Computed values

- (100) Mg3Rh2Zn4 surface in C2/m, monoclinic, 16.6 Å thin film: BLYP (remark: doubtful: it includes the strain energy of another functional's geometry) surface formation energy 1.1 J/m2
- (010) Au4Sn2Bi3 surface in C2/m, monoclinic, 8.4 Å thin film: PET-OMat-S (machine-learned potential) surface formation energy 0.4 J/m2
- (100) Fe4Pt2Pd2Ni surface in C2/m, monoclinic, 21.5 Å thin film: EAM (force field) surface formation energy 2.2 J/m2
- (110) Au2Ag7Ga2 surface in C2/m, monoclinic, 9.3 Å thin film: DFT (PBEsol) surface formation energy 1.0 J/m2
- (110) VIr3In2 surface in P4/mmm, tetragonal, 6.2 Å thin film: DFT (PBEsol) surface formation energy 1.9 J/m2
- (100) In5PAs4 surface in I4/mmm, tetragonal, 7.9 Å thin film: optPBE-vdW (remark: doubtful: it includes the strain energy of another functional's geometry) surface formation energy 0.5 J/m2
- Ti6Al2O in P-3m1, (0001) surface, 13.9 Å film: r2SCAN meta-GGA surface formation energy 2.4 J/m2
- (11-20) BaMgBiH surface in P3m1, trigonal, 4.8 Å thin film: PET-OMAD-S (machine-learned potential) surface formation energy 0.6 J/m2